Computed values

InGaZnO4 (amorphous, quench rate = 3 K/ps), O atom (neighbours Zn at 2.05 Å (which has 5 O), In at 2.10 Å (5 O), Zn at 2.14 Å (6 O), In at 2.45 Å (5 O); 2.91 Å from the defect) at an O vacancy (charge +1; the missing O was bonded to 3 In; nearest metals In at 1.8 Å, In at 2.3 Å, In at 2.4 Å, Ga at 2.9 Å and Ga at 3.5 Å) | r²SCAN (remark: not checked against measurements; a learned potential made the glass; it may ionize in a larger cell; this form is never the stable one in HSE06) | one-third of the trace of the ¹⁷O hyperfine tensor: -90.0 MHz | smallest-magnitude principal value of the ¹⁷O hyperfine tensor: -76.0 MHz | oxygen-17 principal hyperfine parameter A of intermediate magnitude: -76.0 MHz | ¹⁷O hyperfine tensor eigenvalue of greatest magnitude: -118 MHz
amorphous Ga-Zn oxide (Ga:Zn = 1:5), O atom (neighbours Zn at 1.94 Å (which has 4 O), Ga at 1.94 Å (5 O), Zn at 1.95 Å (3 O), Zn at 2.04 Å (5 O); 4.56 Å from the defect) at an O vacancy holding one H (charge 0; as H on metal; the missing O was bonded to 1 Ga and 2 Zn; nearest metals Ga at 1.6 Å, Zn at 2.1 Å, Zn at 2.9 Å, Zn at 3.1 Å and Zn at 3.5 Å) | r²SCAN (remark: not checked against measurements; a learned potential made the glass; this form is never the stable one in HSE06) | one-third of the trace of the ¹⁷O hyperfine tensor: -24.7 MHz | smallest-magnitude principal value of the ¹⁷O hyperfine tensor: -15.8 MHz | oxygen-17 principal hyperfine parameter A of intermediate magnitude: -16.0 MHz | ¹⁷O hyperfine tensor eigenvalue of greatest magnitude: -42.2 MHz
amorphous In-Ga-Zn oxide (In:Ga:Zn = 1:1:2), O atom (neighbours Ga at 1.82 Å (which has 3 O), Zn at 1.87 Å (4 O), Zn at 1.95 Å (4 O); 3.23 Å from the defect) at an O vacancy holding one H (charge 0; as H on metal; the missing O was bonded to 1 Ga and 3 Zn; nearest metals Zn at 1.8 Å, Ga at 1.8 Å, Zn at 2.9 Å, Zn at 3.4 Å and Zn at 3.4 Å) | HSE06 on r2SCAN geometries (remark: not checked against measurements; a learned potential made the glass; this form is never the stable one in HSE06) | one-third of the trace of the ¹⁷O hyperfine tensor: -45.3 MHz | smallest-magnitude principal value of the ¹⁷O hyperfine tensor: -27.7 MHz | oxygen-17 principal hyperfine parameter A of intermediate magnitude: -28.3 MHz | ¹⁷O hyperfine tensor eigenvalue of greatest magnitude: -79.8 MHz
amorphous Ga-Zn-O with Ga:Zn = 1:1, O atom (neighbours Ga at 1.83 Å (which has 3 O), Ga at 1.85 Å (4 O), Zn at 2.04 Å (4 O); 3.05 Å from the defect) at an O vacancy holding one H (charge 0; as H on metal; the missing O was bonded to 2 Ga and 1 Zn; nearest metals Ga at 1.8 Å, Ga at 2.0 Å, Zn at 2.4 Å, Ga at 3.6 Å and Ga at 3.7 Å) | HSE06 on r2SCAN geometries (remark: not checked against measurements; a learned potential made the glass; this form is never the stable one in HSE06) | one-third of the trace of the ¹⁷O hyperfine tensor: -36.9 MHz | smallest-magnitude principal value of the ¹⁷O hyperfine tensor: -27.3 MHz | oxygen-17 principal hyperfine parameter A of intermediate magnitude: -27.7 MHz | ¹⁷O hyperfine tensor eigenvalue of greatest magnitude: -55.8 MHz
a-InGaZnO (In:Ga:Zn = 3:1:1), O atom (neighbours Zn at 1.98 Å (which has 4 O), In at 2.11 Å (5 O), In at 2.18 Å (6 O), Zn at 2.29 Å (5 O); 2.94 Å from the defect) at an O vacancy (charge +1; the missing O was bonded to 3 In; nearest metals In at 2.0 Å, In at 2.1 Å, In at 2.3 Å, In at 3.3 Å and Ga at 3.6 Å) | r²SCAN (remark: not checked against measurements; a learned potential made the glass; it may ionize in a larger cell; this form is never the stable one in HSE06) | one-third of the trace of the ¹⁷O hyperfine tensor: -63.2 MHz | smallest-magnitude principal value of the ¹⁷O hyperfine tensor: -55.8 MHz | oxygen-17 principal hyperfine parameter A of intermediate magnitude: -56.3 MHz | ¹⁷O hyperfine tensor eigenvalue of greatest magnitude: -77.4 MHz
amorphous In-Zn-O with In:Zn = 2:1, O atom (neighbours Zn at 1.95 Å (which has 4 O), In at 2.10 Å (6 O), In at 2.14 Å (6 O); H at 2.27 Å; 2.27 Å from the defect) at interstitial H (charge 0; as H on metal; nearest metals Zn at 1.8 Å, Zn at 1.9 Å, Zn at 2.4 Å, In at 2.6 Å and In at 2.9 Å) | HSE06 on r2SCAN geometries (remark: a learned potential made the glass; the structure isn't a minimum in HSE06; this form is never the stable one in HSE06) | one-third of the trace of the ¹⁷O hyperfine tensor: -32.0 MHz | smallest-magnitude principal value of the ¹⁷O hyperfine tensor: -1.0 MHz | oxygen-17 principal hyperfine parameter A of intermediate magnitude: -2.0 MHz | ¹⁷O hyperfine tensor eigenvalue of greatest magnitude: -94.0 MHz
a-InGaZnO (In:Ga:Zn = 1:3:6), O atom (neighbours Ga at 1.81 Å (which has 3 O), Ga at 1.83 Å (3 O), Zn at 2.04 Å (4 O); 2.63 Å from the defect) at an O vacancy holding one H (charge 0; as H on metal; the missing O was bonded to 1 Ga and 3 Zn; nearest metals Ga at 1.8 Å, Zn at 1.9 Å, Zn at 2.2 Å, Zn at 2.7 Å and Zn at 3.3 Å) | HSE06 on r2SCAN geometries (remark: not checked against measurements; a learned potential made the glass; this form is never the stable one in HSE06) | one-third of the trace of the ¹⁷O hyperfine tensor: -39.1 MHz | smallest-magnitude principal value of the ¹⁷O hyperfine tensor: -27.4 MHz | oxygen-17 principal hyperfine parameter A of intermediate magnitude: -28.1 MHz | ¹⁷O hyperfine tensor eigenvalue of greatest magnitude: -61.8 MHz
amorphous In-Ga oxide (In:Ga = 1:1), O atom (neighbours Ga at 1.83 Å (which has 3 O), In at 2.35 Å (7 O), In at 2.38 Å (7 O), In at 2.45 Å (6 O); 2.94 Å from the defect) at an O vacancy (charge +1; the missing O was bonded to 1 In and 2 Ga; nearest metals Ga at 1.7 Å, Ga at 1.8 Å, In at 2.5 Å, In at 3.5 Å and In at 3.8 Å) | HSE06 on r2SCAN geometries (remark: not checked against measurements; a learned potential made the glass; this form is never the stable one in HSE06) | one-third of the trace of the ¹⁷O hyperfine tensor: -36.2 MHz | smallest-magnitude principal value of the ¹⁷O hyperfine tensor: -14.2 MHz | oxygen-17 principal hyperfine parameter A of intermediate magnitude: -14.4 MHz | ¹⁷O hyperfine tensor eigenvalue of greatest magnitude: -80.0 MHz
amorphous Ga-Zn-O with Ga:Zn = 5:1, O atom (neighbours Ga at 1.83 Å (which has 3 O), Ga at 1.89 Å (5 O), Zn at 1.92 Å (4 O); 3.25 Å from the defect) at an O vacancy holding one H (charge 0; as H on metal; the missing O was bonded to 3 Ga; nearest metals Ga at 1.6 Å, Ga at 1.8 Å, Ga at 2.0 Å, Ga at 3.5 Å and Ga at 3.5 Å) | HSE06 on r2SCAN geometries (remark: not checked against measurements; a learned potential made the glass; the structure isn't a minimum in HSE06; this form is never the stable one in HSE06) | one-third of the trace of the ¹⁷O hyperfine tensor: -16.1 MHz | smallest-magnitude principal value of the ¹⁷O hyperfine tensor: -6.1 MHz | oxygen-17 principal hyperfine parameter A of intermediate magnitude: -6.3 MHz | ¹⁷O hyperfine tensor eigenvalue of greatest magnitude: -35.9 MHz
amorphous In-Ga-Zn oxide (In:Ga:Zn = 4:2:3), O atom (neighbours Ga at 1.92 Å (which has 5 O), Zn at 2.01 Å (4 O), In at 2.15 Å (6 O); 2.89 Å from the defect) at an O vacancy (charge +1; the missing O was bonded to 1 In, 1 Ga and 1 Zn; nearest metals In at 1.5 Å, Zn at 2.1 Å, Zn at 2.8 Å, Ga at 3.2 Å and Ga at 3.4 Å) | r²SCAN (remark: not checked against measurements; a learned potential made the glass; this form is never the stable one in HSE06) | one-third of the trace of the ¹⁷O hyperfine tensor: -52.8 MHz | smallest-magnitude principal value of the ¹⁷O hyperfine tensor: -42.9 MHz | oxygen-17 principal hyperfine parameter A of intermediate magnitude: -43.2 MHz | ¹⁷O hyperfine tensor eigenvalue of greatest magnitude: -72.4 MHz
amorphous Ga2O3 (a-Ga2O3), O atom (neighbours Ga at 1.79 Å (which has 3 O), Ga at 1.90 Å (5 O), Ga at 2.21 Å (5 O); 2.64 Å from the defect) at an O vacancy holding one H (charge 0; as H on metal; the missing O was bonded to 3 Ga; nearest metals Ga at 1.1 Å, Ga at 1.8 Å, Ga at 3.0 Å, Ga at 3.5 Å and Ga at 3.7 Å) | LAK on r2SCAN geometries (remark: not checked against measurements; a learned potential made the glass; this form is never the stable one in HSE06) | one-third of the trace of the ¹⁷O hyperfine tensor: -39.8 MHz | smallest-magnitude principal value of the ¹⁷O hyperfine tensor: -21.6 MHz | oxygen-17 principal hyperfine parameter A of intermediate magnitude: -23.0 MHz | ¹⁷O hyperfine tensor eigenvalue of greatest magnitude: -74.8 MHz
amorphous In-Ga-Zn oxide (In:Ga:Zn = 2:1:1), O atom (neighbours Ga at 1.87 Å (which has 4 O), Zn at 1.96 Å (4 O), In at 2.20 Å (5 O); H at 2.24 Å; 2.24 Å from the defect) at an O vacancy holding two H (charge +1; as two H on metals; the missing O was bonded to 1 In, 1 Ga and 1 Zn; nearest metals Zn at 1.7 Å, Ga at 2.0 Å, In at 2.3 Å, Ga at 2.8 Å and Zn at 3.6 Å) | LAK on r2SCAN geometries (remark: a learned potential made the glass; the structure isn't a minimum in HSE06; this form is never the stable one in HSE06) | one-third of the trace of the ¹⁷O hyperfine tensor: -29.0 MHz | smallest-magnitude principal value of the ¹⁷O hyperfine tensor: -11.5 MHz | oxygen-17 principal hyperfine parameter A of intermediate magnitude: -11.7 MHz | ¹⁷O hyperfine tensor eigenvalue of greatest magnitude: -63.9 MHz
a-InGaZnO (In:Ga:Zn = 2:1:3), O atom (neighbours Ga at 1.91 Å (which has 3 O), Zn at 1.95 Å (4 O), Ga at 1.96 Å (5 O), Zn at 2.04 Å (4 O); 2.73 Å from the defect) at an O vacancy (charge +1; the missing O was bonded to 1 In, 1 Ga and 1 Zn; nearest metals Ga at 2.0 Å, Zn at 2.2 Å, In at 2.3 Å, In at 2.9 Å and Zn at 3.2 Å) | LAK on r2SCAN geometries (remark: not checked against measurements; a learned potential made the glass; this form is never the stable one in HSE06) | one-third of the trace of the ¹⁷O hyperfine tensor: -45.8 MHz | smallest-magnitude principal value of the ¹⁷O hyperfine tensor: -36.9 MHz | oxygen-17 principal hyperfine parameter A of intermediate magnitude: -37.0 MHz | ¹⁷O hyperfine tensor eigenvalue of greatest magnitude: -63.5 MHz
amorphous Ga-Zn-O with Ga:Zn = 2:1, O atom (neighbours Ga at 1.83 Å (which has 4 O), Ga at 1.83 Å (3 O), Zn at 2.06 Å (5 O); 3.17 Å from the defect) at an O vacancy (charge +1; the missing O was bonded to 3 Ga; nearest metals Ga at 1.9 Å, Ga at 2.1 Å, Ga at 2.4 Å, Ga at 2.8 Å and Zn at 3.1 Å) | LAK on r2SCAN geometries (remark: not checked against measurements; a learned potential made the glass; this form is never the stable one in HSE06) | one-third of the trace of the ¹⁷O hyperfine tensor: -42.1 MHz | smallest-magnitude principal value of the ¹⁷O hyperfine tensor: -32.3 MHz | oxygen-17 principal hyperfine parameter A of intermediate magnitude: -32.6 MHz | ¹⁷O hyperfine tensor eigenvalue of greatest magnitude: -61.4 MHz
amorphous In-Ga-O with In:Ga = 1:5, O atom (neighbours Ga at 1.91 Å (which has 4 O), Ga at 1.97 Å (4 O), Ga at 2.10 Å (4 O); 1.66 Å from the defect) at an O vacancy (charge +1; the missing O was bonded to 3 Ga; nearest metals Ga at 1.8 Å, Ga at 1.8 Å, Ga at 2.0 Å, Ga at 3.3 Å and Ga at 3.5 Å) | LAK on r2SCAN geometries (remark: not checked against measurements; a learned potential made the glass; this form is never the stable one in HSE06) | one-third of the trace of the ¹⁷O hyperfine tensor: -97.0 MHz | smallest-magnitude principal value of the ¹⁷O hyperfine tensor: -87.0 MHz | oxygen-17 principal hyperfine parameter A of intermediate magnitude: -87.0 MHz | ¹⁷O hyperfine tensor eigenvalue of greatest magnitude: -117 MHz
amorphous In-Zn-O with In:Zn = 1:3, O atom (neighbours Zn at 1.99 Å (which has 4 O), Zn at 2.06 Å (5 O), In at 2.12 Å (5 O), In at 2.18 Å (4 O); 3.13 Å from the defect) at an O vacancy (charge +1; the missing O was bonded to 1 In and 3 Zn; nearest metals In at 1.9 Å, Zn at 2.2 Å, Zn at 2.5 Å, Zn at 2.5 Å and In at 3.3 Å) | HSE06 on r2SCAN geometries (remark: not checked against measurements; a learned potential made the glass; it may ionize in a larger cell; this form is never the stable one in HSE06) | one-third of the trace of the ¹⁷O hyperfine tensor: -91.0 MHz | smallest-magnitude principal value of the ¹⁷O hyperfine tensor: -81.0 MHz | oxygen-17 principal hyperfine parameter A of intermediate magnitude: -81.0 MHz | ¹⁷O hyperfine tensor eigenvalue of greatest magnitude: -109 MHz
amorphous In-Ga-O with In:Ga = 1:2, O atom (neighbours Ga at 1.82 Å (which has 3 O), Ga at 1.90 Å (6 O), In at 2.16 Å (6 O); 3.12 Å from the defect) at an O vacancy (charge +1; the missing O was bonded to 2 In and 2 Ga; nearest metals Ga at 1.7 Å, In at 2.0 Å, In at 2.4 Å, Ga at 2.5 Å and Ga at 3.4 Å) | LAK on r2SCAN geometries (remark: not checked against measurements; a learned potential made the glass; this form is never the stable one in HSE06) | one-third of the trace of the ¹⁷O hyperfine tensor: -28.6 MHz | smallest-magnitude principal value of the ¹⁷O hyperfine tensor: -19.4 MHz | oxygen-17 principal hyperfine parameter A of intermediate magnitude: -19.7 MHz | ¹⁷O hyperfine tensor eigenvalue of greatest magnitude: -46.9 MHz
amorphous In-Ga-O with In:Ga = 2:1, O atom (neighbours Ga at 1.89 Å (which has 5 O), In at 2.11 Å (4 O), In at 2.23 Å (6 O); 2.55 Å from the defect) at an O vacancy (charge +1; the missing O was bonded to 4 In; nearest metals In at 2.1 Å, In at 2.1 Å, In at 2.4 Å, In at 2.4 Å and Ga at 3.8 Å) | r²SCAN (remark: not checked against measurements; a learned potential made the glass; it may ionize in a larger cell) | one-third of the trace of the ¹⁷O hyperfine tensor: -61.6 MHz | smallest-magnitude principal value of the ¹⁷O hyperfine tensor: -51.3 MHz | oxygen-17 principal hyperfine parameter A of intermediate magnitude: -51.5 MHz | ¹⁷O hyperfine tensor eigenvalue of greatest magnitude: -82.0 MHz
a-InGaZnO (In:Ga:Zn = 3:1:2), O atom (neighbours Zn at 1.95 Å (which has 3 O), In at 2.17 Å (6 O), In at 2.20 Å (6 O), In at 2.23 Å (6 O); 2.58 Å from the defect) at interstitial H (charge 0; as H on metal; nearest metals Zn at 1.7 Å, Zn at 1.8 Å, Zn at 3.0 Å, In at 3.6 Å and In at 3.7 Å) | HSE06 on r2SCAN geometries (remark: a learned potential made the glass; the structure isn't a minimum in HSE06; this form is never the stable one in HSE06) | one-third of the trace of the ¹⁷O hyperfine tensor: -15.9 MHz | smallest-magnitude principal value of the ¹⁷O hyperfine tensor: 4.4 MHz | oxygen-17 principal hyperfine parameter A of intermediate magnitude: 4.5 MHz | ¹⁷O hyperfine tensor eigenvalue of greatest magnitude: -56.4 MHz
amorphous In-Zn oxide (In:Zn = 1:5), O atom (neighbours Zn at 1.99 Å (which has 4 O), Zn at 2.00 Å (3 O), Zn at 2.01 Å (4 O), Zn at 2.15 Å (4 O); 2.68 Å from the defect) at an O vacancy (charge +1; the missing O was bonded to 4 Zn; nearest metals Zn at 1.8 Å, Zn at 2.1 Å, Zn at 2.3 Å, Zn at 2.6 Å and Zn at 3.6 Å) | LAK on r2SCAN geometries (remark: not checked against measurements; a learned potential made the glass; it may ionize in a larger cell; this form is never the stable one in HSE06) | one-third of the trace of the ¹⁷O hyperfine tensor: -46.3 MHz | smallest-magnitude principal value of the ¹⁷O hyperfine tensor: -39.2 MHz | oxygen-17 principal hyperfine parameter A of intermediate magnitude: -39.3 MHz | ¹⁷O hyperfine tensor eigenvalue of greatest magnitude: -60.4 MHz
a-InGaZnO (In:Ga:Zn = 1:2:1), O atom (neighbours Ga at 1.83 Å (which has 5 O), In at 2.08 Å (5 O), In at 2.35 Å (5 O); 3.04 Å from the defect) at an O vacancy (charge +1; the missing O was bonded to 1 In and 2 Ga; nearest metals In at 1.7 Å, Ga at 2.0 Å, Ga at 2.0 Å, Ga at 3.6 Å and Ga at 3.8 Å) | LAK on r2SCAN geometries (remark: not checked against measurements; a learned potential made the glass; this form is never the stable one in HSE06) | one-third of the trace of the ¹⁷O hyperfine tensor: -65.8 MHz | smallest-magnitude principal value of the ¹⁷O hyperfine tensor: -57.6 MHz | oxygen-17 principal hyperfine parameter A of intermediate magnitude: -57.9 MHz | ¹⁷O hyperfine tensor eigenvalue of greatest magnitude: -81.8 MHz
a-InGaZnO (In:Ga:Zn = 1:1:4), O atom (neighbours Zn at 1.91 Å (which has 4 O), Zn at 1.96 Å (4 O), In at 2.05 Å (3 O); 3.22 Å from the defect) at an O vacancy (charge +1; the missing O was bonded to 1 In and 2 Zn; nearest metals Zn at 1.8 Å, In at 1.9 Å, Zn at 1.9 Å, Zn at 2.9 Å and In at 3.0 Å) | LAK on r2SCAN geometries (remark: not checked against measurements; a learned potential made the glass; this form is never the stable one in HSE06) | one-third of the trace of the ¹⁷O hyperfine tensor: -27.0 MHz | smallest-magnitude principal value of the ¹⁷O hyperfine tensor: -11.0 MHz | oxygen-17 principal hyperfine parameter A of intermediate magnitude: -11.6 MHz | ¹⁷O hyperfine tensor eigenvalue of greatest magnitude: -58.4 MHz
a-InGaZnO (In:Ga:Zn = 10:1:1), O atom (neighbours Zn at 2.10 Å (which has 5 O), In at 2.10 Å (5 O), In at 2.20 Å (5 O), In at 2.27 Å (6 O); 2.49 Å from the defect) at interstitial H (charge 0; as H on metal; nearest metals Zn at 1.8 Å, In at 2.4 Å, Ga at 2.7 Å, In at 3.0 Å and Ga at 3.1 Å) | LAK on r2SCAN geometries (remark: a learned potential made the glass; this form is never the stable one in HSE06) | one-third of the trace of the ¹⁷O hyperfine tensor: -18.4 MHz | smallest-magnitude principal value of the ¹⁷O hyperfine tensor: -6.5 MHz | oxygen-17 principal hyperfine parameter A of intermediate magnitude: -6.8 MHz | ¹⁷O hyperfine tensor eigenvalue of greatest magnitude: -42.0 MHz
amorphous In-Zn-O with In:Zn = 1:2, O atom (neighbours Zn at 1.97 Å (which has 4 O), Zn at 2.01 Å (3 O), In at 2.21 Å (5 O), In at 2.27 Å (6 O); 3.26 Å from the defect) at an O vacancy (charge +1; the missing O was bonded to 3 Zn; nearest metals Zn at 1.7 Å, Zn at 1.8 Å, Zn at 2.1 Å, Zn at 2.9 Å and Zn at 3.2 Å) | HSE06 on r2SCAN geometries (remark: not checked against measurements; a learned potential made the glass; it may ionize in a larger cell; this form is never the stable one in HSE06) | one-third of the trace of the ¹⁷O hyperfine tensor: -54.9 MHz | smallest-magnitude principal value of the ¹⁷O hyperfine tensor: -46.7 MHz | oxygen-17 principal hyperfine parameter A of intermediate magnitude: -47.0 MHz | ¹⁷O hyperfine tensor eigenvalue of greatest magnitude: -71.0 MHz